First-principles data

Compound, Symmetry, Case, Functional, Remark, Result
amorphous In2O3, -, "O atom (bonded to 4 In; 3.00 Å from the defect) at interstitial H (charge -1; as H on metal; nearest metals In at 1.9 Å, In at 2.0 Å, In at 2.8 Å, In at 2.8 Å and In at 3.1 Å)", LAK on r²SCAN geometries, such values missed their lab check; a learned potential made the glass; usually not the lowest form at this charge; includes a lasting rearrangement of the glass, ¹⁷O quadrupolar coupling constant C_Q -2.65 MHz
bare Ru(0001) surface, -, "band of the antisymmetric N-H stretch of NH2 bonded to two Ru (one mode per cell) at the reacting site after the step NH3 → NH2* + H* (NH3 dissociates at a bond to H), cell area 1.0 nm²", rev-vdW-DF2, the product may have lower forms, mean internuclear distance r of the bonds taking part in the stretch 1.027 Å
diffusion of the Si self-interstitial along the (111) twin boundary in MnP-type NiSi, -, -, RPBE, "not checked against measurements; the defect's lowest form includes an antisite, and might come apart", E_segr vs the same defect in bulk NiSi (<0 = bound) -1.74 eV
"hexafluoroacetylacetone (enol) adsorbed on hydroxylated hexagonal La2O3(0001), with 10.0 OH per nm²", -, "undissociated, 0.83 molecules/nm²", r²SCAN+rVV10, "one of several forms of this termination; the surface is metastable, as it has a lower form; a bond of the surface opens", slab deformation energy 2.33 eV; adsorbate deformation energy 2.42 eV; E_int between the deformed adsorbate and surface -6.77 eV; change in nonlocal dispersion energy on adsorption -0.62 eV
wurtzite AlN, P63mc, "Ge on N's site, net spin 2 μB at charge +3 and 3 μB at charge +2", DFT (r2SCAN), "one charge is never the lowest (negative U); a lower electronic state was found; such barriers missed their lab check, and real ones can be far lower", "E_b,n (classical, CC diagram, q = +3 before capture) 2.26 eV; ΔE_b for hole capture, q = +2 (classical, from potential energy curves along the configuration coordinate) 0.19 eV"
bare Ru(10-10) versus amorphous HfO2 with 6.7 OH per nm², -, "initial uptake of MoO2Cl2 with no inhibitor, precursor at 10 Pa", transition-state theory on rev-vdW-DF2//r²SCAN+rVV10 (no better than guessing on published processes), "this method missed its lab check on sticking probabilities; first steps on ideal surfaces, not a film's selectivity; one patch of a glass that a learned potential made; this approach missed its lab check on selectivity; uptake on Ru(10-10) may be too high", base-10 logarithm of the uptake rate on Ru(10-10) relative to HfO₂ at 250 °C 0.0; base-10 logarithm of the uptake rate on Ru(10-10) relative to HfO₂ at 400 °C 0.1; base-10 logarithm of the uptake rate on Ru(10-10) relative to HfO₂ at 550 °C 0.4
titanium disilicide, "Fddd, no. 70", "Ru solute, chemical potentials bounded by the elemental phases or spontaneous vacancy formation, competing compounds not considered", optB86b-vdW on r²SCAN geometries, not checked against measurements, "equilibrium interstitial diffusion activation energy Q in the Ti-rich limit, measured from its lowest-energy site 2.28 eV; equilibrium interstitial diffusion activation energy Q in the Si-rich limit, measured from its lowest-energy site 3.93 eV"
"the aqueous conversion of [Cd(C6H5O7)(H2O)5]⁻ (capped trigonal prismatic, singlet, ligand bound by 1 alcohol OH and 1 carboxyl O, protonated at coordinated alcohol O) to [Cd(C6H5O7)(H2O)4]⁻ (capped octahedral, singlet, ligand bound by 1 alcohol OH and 2 carboxyl O, protonated at coordinated alcohol O)", -, "balanced by liquid water; ligand, in any protonation state: citrate", LC-ωPBE-D3(BJ)/SMD//B3LYP-D4 with no outer waters, not checked against measurements, standard-state Gibbs free energy change (25 °C) -6.3 kJ/mol
amorphous Al2O3 with 7.2 OH per nm², -, "Mo(CO)6 adsorbed on a full inhibitor layer of 1-octanethiol (bound by OctSH + OH* → C8H17S* + H2O; 4.5 per nm²), 1.11 nm² cell", rev-vdW-DF2//r²SCAN+rVV10, not checked against measurements; one patch of a glass that a learned potential made; the slab has a lower form, energy change on adsorption of the intact molecule (negative if bound) -0.35 eV
the reaction CH3CH* → CH3C* + H* on δ-Ni2Si(100), -, -, non-spin-polarized r²SCAN+rVV10//rev-vdW-DF2 in VASP, the same calculation in rev-vdW-DF2 missed its lab check; these minima needn't be the lowest, intrinsic forward barrier from the minimum immediately before the transition state 0.396 eV; reverse barrier from the local minimum just after the transition state 0.090 eV
the gas-phase reaction SnH3(OEt) → SnH2 + EtOH, -, -, CCSD(T)//PBE0-D3(BJ), not checked against measurements, ΔrH(298 K) 89.9 kJ/mol
gaseous Cu(CO)3, -, name: tricarbonylcopper, ωB97M-V without VV10//ωB97X-D3(BJ), not checked against measurements, electronic contribution to the mean static polarizability 15.9 Å³
gas-phase dissociation Ta(NtBu)H2⁻ → Ta(NtBu)H + H⁻, -, -, ωB97M-V//ωB97X-D3(BJ), not checked against measurements; a ground state's spin is unsure; spin-contaminated; lacks the spin-orbit correction, 0 K dissociation energy 3.49 eV
38.2° [111] asymmetric tilt grain boundary (0 1 -1)/(-5 8 -3) in fcc Rh, -, -, r²SCAN + Landauer transport, this method missed its lab check; a form of nearly equal energy has another resistance, resistance–area product (RA) 0.494 fΩ m²; mean probability of electron backscattering into the (0 1 -1) grain for incidence from that grain 53.6 %; mean probability of electron backscattering into the (-5 8 -3) grain for incidence from that grain 53.2 %; areal Landauer conductance 1.081 ×10¹⁵ S/m²
one Ir atom on free-standing graphene with a single C vacancy whose 3 rim atoms are replaced by N, -, -, RPBE on r²SCAN+rVV10 geometries, not checked against measurements; assumes that the spin changes freely; leaving the opening costs more, trans-sheet penetration energy barrier measured from the as-landed position 2.24 eV
amorphous InGaZnO4 with 6.9 OH per nm², -, "reaction O-Zr(NMe2)3* + H2O → O-Zr(NMe2)2(OH)* + HNMe2 (co-reactant's ligand exchange; following O-H* + Zr(NMe2)4 → O-Zr(NMe2)3* + HNMe2; the grafted Zr is bonded to one O and one OH of the surface), 1.16 nm² cell", RPBE//r²SCAN+rVV10, r2SCAN+rVV10 missed its lab check on barriers; a higher saddle may lie on the way; a lower path may exist; one patch of a glass that a learned potential made, activation barrier relative to the adsorbed state 0.79 eV; ΔE‡ measured from the infinitely separated reactants 0.11 eV; backward barrier from the adsorbed products 0.88 eV
"Mg-doped m-Hf₀.₅Zr₀.₅O₂ (P21/c), 3.12 cat% Mg, with 1.56% compensating O vacancies", -, "polar-phase (111) in-plane lattice, ε_∥ = +1%, this phase in its lowest-energy epitaxial orientation, single quasirandom Zr₁₆Hf₁₅MgO₆₃ supercell", DFT (r2SCAN), not checked against measurements, energy above the polar Pca2_1 film 22.5 meV per formula unit
"0.781 at.% Al-substituted Si (Fd-3m, impurity density 3.9×10²⁰ cm⁻³)", -, "neutral dopants on a regular lattice, r2SCAN cell of the dopant-free crystal", DFT (r2SCAN), the same calculation in HSE06 missed its lab check, relative change in the optical effective mass due to spin-orbit coupling for the undoped host at the same hole density in the rigid-band approximation 3 %
Sc in place of Hf paired with a vacancy of O at the 180° domain wall on (010) in polar orthorhombic (Pca21) Hf0.5Zr0.5O2, -, "with the tetragonal pattern reversed and the polar layers in register, which is locally Pbca, cations ordered in planes that alternate along c, charge +1, defect at (0, 0, 0) and (0.25, -0.25, 0.25) of the non-polar parent's cell, 3-fold O site, one defect per 53 Å² of wall, wall moving with oxygen crossing the cation plane", HSE06 on r²SCAN+rVV10 geometries, not checked against measurements, "domain-wall motion barrier without the defect, for the same wall area 0.849 eV"
reaction Ta((CH3)3CN)(N(CH3)2)2(NH)* → Ta((CH3)3CN)(N(CH3)2)2* + NH* on N-terminated ε-TaN(10-11), -, -, r²SCAN+rVV10//rev-vdW-DF2, this method puts whole depositions too far uphill, Δ_rE for separately adsorbed species -1.19 eV
the gas-phase dissociative ionization e⁻ + In(OH) → In⁺ + OH + 2 e⁻, -, -, r²SCAN-D4//ωB97X-D3(BJ), not checked against measurements, thermodynamic threshold energy at 0 K 9.88 eV
gas-phase RuF₅ + SiCl₃ abstraction product complex before separation into RuF₄ and SiCl₃F, -, quintet, ωB97X-D3(BJ), -, length of the Ru–F bond that is cleaved in the reaction 4.04 Å; Ru-F Mayer bond order (bond broken by the reaction) 0.00; separation of the silicon and fluorine atoms between which the reaction forms a bond 1.57 Å; Mayer bond order of the Si–F bond formed in the reaction 1.23
amorphous oxide with a metal composition of In:Ga:Zn = 2:1:1, -, "In atom (neighbours O at 2.06, 2.13, 2.14, 2.19 and 2.24 Å; nearest metal Zn at 2.99 Å; 4.34 Å from the defect) at an O vacancy holding two H (charge +1; as two H on metals; the missing O was bonded to 1 In, 1 Ga and 2 Zn; nearest metals In at 1.8 Å, Zn at 2.2 Å, Zn at 2.2 Å, Ga at 2.3 Å and Zn at 3.5 Å)", LAK on r²SCAN geometries, a learned potential made the glass; the structure isn't a minimum in HSE06; the isotropic part lacks core polarization; this form is never the stable one in HSE06, a_iso(¹¹⁵In) -36.2 MHz; ¹¹⁵In hyperfine coupling tensor principal component (smallest in magnitude) -34.8 MHz; ¹¹⁵In A-tensor principal value (middle by absolute value) -36.6 MHz; ¹¹⁵In HFCC (largest-magnitude principal component) -37.2 MHz
gas-phase dissociation nPrOH → C2H5 + CH2OH, -, parent molecule: 1-propanol, PBE0-D3(BJ)//ωB97X-D3(BJ), not checked against measurements, "bond strength (BDE, 0 K) 3.47 eV"
amorphous oxide with a metal composition of In:Ga:Zn = 1:3:2, -, "O atom (bonded to 2 Ga and 1 Zn; 3.80 Å from the defect) at interstitial H (charge -1; as a hydroxyl; nearest metals Ga at 2.3 Å, Zn at 2.6 Å, Ga at 2.7 Å, Zn at 2.9 Å and Zn at 3.3 Å)", LAK on r²SCAN geometries, "such values missed their lab check; a learned potential made the glass; metals trap two of the electrons, and in HSE06 such forms are almost never as stable as charge +1", ¹⁷O quadrupolar coupling constant C_Q 4.23 MHz
Si(nPr)(OMe)3 adsorbed on α-cristobalite SiO2(101) with 2.4 OSiMe3 and 2.4 OH per nm², -, "undissociated, 0.61 molecules/nm²", ωB97M-V//r²SCAN+rVV10, "not checked against measurements; distant slab atoms move, so it may depend on the cell's size; one of several forms of this termination", "energy of adsorption, negative when adsorption is favorable -0.89 eV"
amorphous In-Ga-Zn oxide (In:Ga:Zn = 1:3:6), -, "O atom (neighbours Zn at 1.83 Å (which has 3 O), Zn at 1.90 Å (4 O), Zn at 1.96 Å (4 O)), defect-free, quenched sample 1, 1 eV broadening, energy scale calibrated to ZnO's measured peak", r²SCAN with half a core hole, not checked against measurements; a learned potential made the glass, X-ray absorption cross-section σ at O K-edge peak 1 of 3 1.04 Mb; maximum cross-section σ_max of O K-edge absorption peak 2 of 3 0.91 Mb; photoabsorption cross-section σ at the 3rd of 3 O K-edge peaks 0.62 Mb
the gas-phase dissociative electron attachment e⁻ + CH2C≡CH → CHCCH + H⁻, -, parent molecule: propargyl radical, CCSD(T)//ωB97X-D3(BJ), not checked against measurements, thermodynamic threshold energy at 0 K 3.43 eV
"H-containing amorphous SiBCN (8 at.% H, simulated as Si₂₈B₂₄N₅₄C₈H₁₀)", -, "reaction B-N + HF → B-F + H-N of one molecule with one B-N bond, average of 3 typical bonds", PBE0-D3(BJ) on r²SCAN+rVV10 geometries, the same calculation in r2SCAN+rVV10 missed its lab check on reaction energies; the glass is a bond-switching model; this glass's gap and easiest reactions may be those of defects; many such bonds gave no path; at some sites the attacked bond doesn't fully break, product-state energy with the free molecule plus empty glass as the zero of energy (negative = more stable) -0.68 eV
NaLuPd₆O₈, "Pm-3, no. 200", r²SCAN geometry, LAK + Boltzmann transport with a constant mean free path, "the same calculation in r2SCAN missed its lab check; it has a gap, or nearly one, in some functional, so may be no metal", apparent Hall density at T = 295 K based on the magnitude of the average R_H 0.228 ×10²² cm⁻³; Hall mobility per nanometre of carrier mean free path (T = 295 K) 2.52 cm²/Vs
the gas-phase dissociative electron attachment e⁻ + InCl2(NHtBu) → InCl2⁻ + NHtBu, -, -, B2GP-PLYP-D3(BJ)//ωB97X-D3(BJ), not checked against measurements, thermodynamic threshold energy at 0 K -0.57 eV
gaseous Mo(EtCp)(NO), -, name: (ethylcyclopentadienyl)(nitrosyl)molybdenum, ωB97M-V//ωB97X-D3(BJ), a ground state's spin is unsure, anion relaxation energy (E_relaxed − E_neutral geometry) -0.22 eV